Computed values

formula & space group & system & method & net moment [μB/atom] \\
\hline
orthorhombic CrTiHfN$_{3}$ & Imm2 & biaxial ε$_{∥}$ = +1%, (001) plane & rSCAN & 0.4 \\
monoclinic CrMnPt$_{2}$Cd$_{2}$ & Pm & - & r2SCAN & 0.0 \\
cubic Cr$_{3}$GaP & Pm$\bar{3}$m & - & PBEsol & 1.2 \\
cubic TiPtAl$_{2}$ & Fm$\bar{3}$m & - & LAK & 0.6 \\
tetragonal Mn$_{2}$ZnAl & P4/mmm & under uniaxial strain of -1.6% in the [001] direction & PBEsol & 1.2 \\
NbCrN2 & P4/mmm & -3% uniaxial strain along [100] & HSE06 & 0.6 \\
cubic MoCo$_{2}$Al & Fm$\bar{3}$m & under uniaxial strain of -3% in the [001] direction & r2SCAN & 0.7 \\
orthorhombic Fe$_{2}$Ru$_{3}$Ni$_{3}$ & Pmmm & under uniaxial strain of +1.2% in the [010] direction & r2SCAN & 1.0 \\